{"formula": "Sc7HfB16", "sg": "P6/mmm", "case": "dilute Hf solute", "xc": "r2SCAN", "dopant heat of solution ΔH_sol [eV]": -3.22, "dissolution energy per dopant atom at saturation [eV]": 0.04, "change in supercell volume induced by a single dopant atom [Å³]": -0.6}
{"formula": "Hf24 Sb1 Si15", "sg": "No. 44", "case": "dilute limit of Sb doping", "xc": "r2SCAN", "dopant heat of solution ΔH_sol [eV]": -0.22, "dissolution energy per dopant atom at saturation [eV]": 0.52, "change in supercell volume induced by a single dopant atom [Å³]": 10.0, "binding energy of the impurity-vacancy pair [eV]": 0.80}
{"formula": "Al7 Cu24 Si1", "sg": "No. 44", "case": "dilute limit of Si doping", "xc": "r2SCAN", "dopant heat of solution ΔH_sol [eV]": -0.11, "dissolution energy per dopant atom at saturation [eV]": 0.11, "change in supercell volume induced by a single dopant atom [Å³]": -1.8, "binding energy of the impurity-vacancy pair [eV]": 0.09}